{"compound": "amorphous As47Ge9Te44", "method": "r²SCAN+rVV10", "remark": "a learned potential made the glass; this method failed its lab check; its conductivities tend to be low", "Allen-Feldman thermal conductivity at 600 K [W/(m K)]": 0.136}
{"compound": "melt-quenched amorphous 60.5SiO₂-16.3B₂O₃-14GeO₂-9.3SrO (mol%)", "method": "r²SCAN+rVV10", "remark": "a learned potential made the glass; this method failed its lab check; its conductivities tend to be low", "Allen-Feldman thermal conductivity at 100 K [W/(m K)]": 0.373, "Allen-Feldman thermal conductivity at 150 K [W/(m K)]": 0.491, "Allen-Feldman thermal conductivity at 200 K [W/(m K)]": 0.570, "Allen-Feldman thermal conductivity at 250 K [W/(m K)]": 0.627, "Allen-Feldman thermal conductivity at 400 K [W/(m K)]": 0.732, "Allen-Feldman thermal conductivity at 500 K [W/(m K)]": 0.773}
{"compound": "melt-quenched amorphous Sb₃₁Se₅₆S₁₃", "method": "r²SCAN+rVV10", "remark": "a learned potential made the glass; this method failed its lab check; its conductivities tend to be low", "Allen-Feldman thermal conductivity at 100 K [W/(m K)]": 0.156, "Allen-Feldman thermal conductivity at 150 K [W/(m K)]": 0.164, "Allen-Feldman thermal conductivity at 200 K [W/(m K)]": 0.168, "Allen-Feldman thermal conductivity at 250 K [W/(m K)]": 0.169, "Allen-Feldman thermal conductivity at 400 K [W/(m K)]": 0.171, "Allen-Feldman thermal conductivity at 500 K [W/(m K)]": 0.172}
{"compound": "melt-quenched amorphous 83.5Ga₂O₃-16.5MgO (mol%)", "method": "r²SCAN+rVV10", "remark": "a learned potential made the glass; this method failed its lab check; its conductivities tend to be low", "Allen-Feldman thermal conductivity at 600 K [W/(m K)]": 1.04}
{"compound": "melt-quenched amorphous 29.5La₂O₃-48.5HfO₂-22Al₂O₃ (mol%)", "method": "r²SCAN+rVV10", "remark": "a learned potential made the glass; this method failed its lab check; its conductivities tend to be low", "Allen-Feldman thermal conductivity at 600 K [W/(m K)]": 0.868}
{"compound": "melt-quenched amorphous 31In₂O₃-27.8Ga₂O₃-41.3ZnO (mol%)", "method": "r²SCAN+rVV10", "remark": "a learned potential made the glass; this method failed its lab check; its conductivities tend to be low", "Allen-Feldman thermal conductivity at 100 K [W/(m K)]": 0.444, "Allen-Feldman thermal conductivity at 150 K [W/(m K)]": 0.581, "Allen-Feldman thermal conductivity at 200 K [W/(m K)]": 0.674, "Allen-Feldman thermal conductivity at 250 K [W/(m K)]": 0.738, "Allen-Feldman thermal conductivity at 400 K [W/(m K)]": 0.836, "Allen-Feldman thermal conductivity at 500 K [W/(m K)]": 0.866}
{"compound": "melt-quenched amorphous 67.4SiO₂-22.1SrO-10.5Al₂O₃ (mol%)", "method": "r²SCAN+rVV10", "remark": "a learned potential made the glass; this method failed its lab check; its conductivities tend to be low", "Allen-Feldman thermal conductivity at 100 K [W/(m K)]": 0.400, "Allen-Feldman thermal conductivity at 150 K [W/(m K)]": 0.542, "Allen-Feldman thermal conductivity at 200 K [W/(m K)]": 0.641, "Allen-Feldman thermal conductivity at 250 K [W/(m K)]": 0.713, "Allen-Feldman thermal conductivity at 400 K [W/(m K)]": 0.841, "Allen-Feldman thermal conductivity at 500 K [W/(m K)]": 0.887}
{"compound": "melt-quenched amorphous 39.9In₂O₃-60.1ZnO (mol%)", "method": "r²SCAN+rVV10", "remark": "a learned potential made the glass; this method failed its lab check; its conductivities tend to be low", "Allen-Feldman thermal conductivity at 100 K [W/(m K)]": 0.459, "Allen-Feldman thermal conductivity at 150 K [W/(m K)]": 0.594, "Allen-Feldman thermal conductivity at 200 K [W/(m K)]": 0.685, "Allen-Feldman thermal conductivity at 250 K [W/(m K)]": 0.747, "Allen-Feldman thermal conductivity at 400 K [W/(m K)]": 0.838, "Allen-Feldman thermal conductivity at 500 K [W/(m K)]": 0.864}
{"compound": "melt-quenched amorphous In₁₂Ge₁₁Te₇₇", "method": "r²SCAN+rVV10", "remark": "a learned potential made the glass; this method failed its lab check; its conductivities tend to be low", "Allen-Feldman thermal conductivity at 100 K [W/(m K)]": 0.128, "Allen-Feldman thermal conductivity at 150 K [W/(m K)]": 0.132, "Allen-Feldman thermal conductivity at 200 K [W/(m K)]": 0.134, "Allen-Feldman thermal conductivity at 250 K [W/(m K)]": 0.134, "Allen-Feldman thermal conductivity at 400 K [W/(m K)]": 0.135, "Allen-Feldman thermal conductivity at 500 K [W/(m K)]": 0.136}
{"compound": "amorphous Zr39Hf35Ti17La9 oxide", "method": "r²SCAN+rVV10", "remark": "a learned potential made the glass; this method failed its lab check; its conductivities tend to be low", "Allen-Feldman thermal conductivity at 100 K [W/(m K)]": 0.422, "Allen-Feldman thermal conductivity at 150 K [W/(m K)]": 0.600, "Allen-Feldman thermal conductivity at 200 K [W/(m K)]": 0.733, "Allen-Feldman thermal conductivity at 250 K [W/(m K)]": 0.828, "Allen-Feldman thermal conductivity at 400 K [W/(m K)]": 0.978, "Allen-Feldman thermal conductivity at 500 K [W/(m K)]": 1.02}
{"compound": "melt-quenched amorphous Si₀.₇₆Al₀.₂₄O₁.₄₁₄N₀.₃₁", "method": "r²SCAN+rVV10", "remark": "a learned potential made the glass; this method failed its lab check; its conductivities tend to be low", "Allen-Feldman thermal conductivity at 100 K [W/(m K)]": 0.454, "Allen-Feldman thermal conductivity at 150 K [W/(m K)]": 0.667, "Allen-Feldman thermal conductivity at 200 K [W/(m K)]": 0.821, "Allen-Feldman thermal conductivity at 250 K [W/(m K)]": 0.934, "Allen-Feldman thermal conductivity at 400 K [W/(m K)]": 1.14, "Allen-Feldman thermal conductivity at 500 K [W/(m K)]": 1.21}
{"compound": "melt-quenched amorphous 69.6SnO₂-24.2In₂O₃-6.2SiO₂ (mol%)", "method": "r²SCAN+rVV10", "remark": "a learned potential made the glass; this method failed its lab check; its conductivities tend to be low", "Allen-Feldman thermal conductivity at 600 K [W/(m K)]": 0.867}